Computed values

[LC-ωPBE-D3(BJ)/SMD//B3LYP-D4] aqueous-phase oxidation of SiH₂(OH)-GeH₃ (a model cluster for SiGe) with H₂O₂ at the Si-Ge bond, multistep oxidation in 1 M etchant with 3 extra explicit solvent waters (remark: this method missed its lab check): G(reactant complex) − G(separated reactants) at 25 °C = 26.3 kJ mol⁻¹, free-energy difference at 25 °C (first intermediate, an adduct, minus separated reactants) = 92.3 kJ mol⁻¹, ΔG of the second intermediate vs. separated reactants (adduct, 25 °C) = 41.4 kJ mol⁻¹, Gibbs energy of the third transition state relative to the separated reactants (Ge-O forms, Si-Ge breaks, O-O breaks and H transfer, 25 °C) = 108.4 kJ/mol, product-complex free energy at 25 °C, referenced to the free reactants = -437.6 kJ mol⁻¹